Simulation summary

Formula & Space group & Case & Theory & Remark & Result \\
\hline
Ba2Hf3O8 & C2/m & chlorine on the oxygen site, site 4i at 0.4 0 0.53 & r²SCAN with HSE06 band edges & further charges may be stable & spectral width of the emission at T = 300 K (h⁺ capture, initial q = 0) 0.70 eV \\
ZnNi2O4 & I41/a & - & DFT (r2SCAN) & - & nearest-neighbour Ni–O distance 1.88 Å; nearest-neighbour Zn–O distance 1.95 Å \\
Co5Ni4 & I4/mmm & (100) slab, outermost layer Co2Ni, subsurface CoNi2 & DFT (r2SCAN) & - & direction-averaged surface stress (tensile positive) 1.3 N/m \\
La3Ag4Si4 & Immm & (010) slab, outermost layer La3Ag4Si4, subsurface La3Ag4Si4 & DFT (r2SCAN) & - & electron work function 3.74 eV \\
Ba3SrZn2W2O12 & R3m & barium vacancy, site 3a at 0 0 0.25 & r²SCAN with HSE06 band edges & - & transition level ε(2+/2-) measured from the VBM 1.04 eV; transition level ε(2+/2-) measured down from the CBM 3.44 eV \\
Pd5GaAs & P4/mmm & (112) surface, ending in 2 Pd over PdGaAs & DFT (r2SCAN) & - & electron work function 4.80 eV \\
Pb2NbO2(SeO3)2Cl & P21 & O on Cl's site & r²SCAN with HSE06 band edges & further charges may be stable & full width at half maximum of the emission band at 300 K for electron capture at charge 0 0.61 eV \\
MnSn2 & I4/mcm & (101) slab, outermost layer Sn, subsurface Mn & DFT (r2SCAN) & - & direction-averaged surface stress (tensile positive) 0.8 N/m \\
SrNi2(AsO4)2 & R-3 & (01-15) slab, outermost layer O, subsurface 2 O & r²SCAN+U & - & m_loc of the uppermost Ni sites 1.64 Bohr magnetons \\
RbBa2(N3)5 & P2/c & (210) surface, ending in 3 N over 2 N, 3 N and RbBa2N3 & DFT (r2SCAN) & - & energy of filled surface states above the top of the valence band 0.41 eV; direction-averaged surface stress (tensile positive) 0.2 N/m \\
Ca2Sb2S5 & P21/c & (100) surface, ending in S over Ca, from the bulk band edges & hybrid DFT (HSE06) & - & IP 4.98 eV \\
Ag2MgSnSe4 & I-4 & Sn vacancy & r²SCAN+rVV10 with HSE06 band edges & further charges may be stable & unpaired-spin count for q = +2 0.00; unpaired-spin count for q = +1 1; unpaired-spin count for q = -1 1 \\
MgZn4S5 & P3m1 & sulfur vacancy, site 1a at 0 0 0.13 & r²SCAN with HSE06 band edges & - & transition level ε(2+/0) measured from the VBM 1.79 eV; transition level ε(2+/0) measured down from the CBM 1.66 eV; transition level ε(0/-) measured from the VBM 3.12 eV; transition level ε(0/-) measured down from the CBM 0.33 eV; transition level ε(-/2-) measured from the VBM 3.34 eV; transition level ε(-/2-) measured down from the CBM 0.11 eV \\
Ca2Co6P5 & I4/mmm & (103) surface, ending in half a plane of P over P and Co & DFT (r2SCAN) & - & electron work function 4.47 eV \\
BaTeS3 & Pnma & potassium on the barium site, in the growth that favours it most & r²SCAN+rVV10 with HSE06 band edges & - & defect formation enthalpy with the Fermi energy at midgap -0.18 eV \\
Sr2TbAlSe5 & Cmc21 & strontium antisite on the terbium site & r²SCAN+rVV10 with HSE06 band edges & further charges may be stable; 4f levels left out & transition level ε(0/-) measured from the VBM 0.38 eV; transition level ε(0/-) measured down from the CBM 2.08 eV \\